With r²SCAN+rVV10, we obtain for the etch step (*O)3Si(OH) + HCl(g) + H2O(g) → (*O)3SiCl + H2O(g) + H2O(g) (HCl replacing OH, with H2O as the proton's relay) on hydroxylated low-cristobalite SiO<sub>2</sub>(101) with 4.9 non-geminal silanols per nm² (cell area 1.63 nm²) (remark: not checked against measurements) a total co-adsorption energy of the two molecules in the initial state, negative for binding of -1.40 eV, a reaction energy from the separated reactants to the separated products of 0.20 eV, a final-state energy before desorption, relative to the separated reactants of -0.34 eV and a co-desorption energy of the two gaseous products of 0.54 eV.